Calculated properties

Calculations on Co-site Cu (site 1 of 4) in Co7Ge4 (P-6m2) (1 in 21) with DFT-r2SCAN yield a density of states within about 0.4 eV of the Fermi level of 0.767 states/eV per atom, a spin polarisation near the Fermi level of -38.85 %, a net spin moment of the cell of 17.08 μB and a largest spin moment on one atom of 1.621 μB. Calculations on Hf2Zr2MoWIr2 (P-4m2) with DFT-PBEsol yield a density of states within about 0.4 eV of the Fermi level of 0.774 states/eV per atom and an energy of mixing from HfZrMoIr and HfZrWIr in the F-43m structure of 0.378 meV/atom.